{"compound": "aqueous cleavage of the Si-C bond of Si(OH)-CH2 at a corner of the cage Si4(CH2)6, whose other corners bear H (a cluster model of SiC) by acid hydrolysis with H3O⁺", "system": "3 additional explicit H₂O, etchant at 1 mol L⁻¹, alternative pathway (direct, no adduct) rather than the lowest found", "method": "LC-ωPBE-D3(BJ)/SMD//B3LYP-D4", "remark": "this method missed its lab check; probably too high, as the hydronium must stay beside the bond", "effective activation Gibbs energy at 25 °C (maximum rise above the lowest preceding minimum, reactants included) [kJ/mol]": 167.7}
{"compound": "cleavage of the Sc–N bond by H3PO4 in water for the ScF2(H2O)-NHSc(OH)2(H2O) cluster model of ScN", "system": "3 extra explicit H2O, [etchant] = 1 M, incoming ligand coordinates to the metal first", "method": "LC-ωPBE-D3(BJ)/SMD//B3LYP-D4", "remark": "this method missed its lab check; the metal has fewer neighbors than in many solids, so may react far more easily than its film; the metal may hold too few waters; ωB97M-V's barriers on metals are below measured ones; forms with a further bridge, which can be much lower, were left out", "Gibbs energy of activation at 25 °C taken as the largest increase from the reactants or any preceding minimum on or off the reaction path [kJ/mol]": 60.1, "lg(k/s⁻¹) per bond from Eyring theory at 25 °C and c(etchant) = 1 mol/L": 2.3}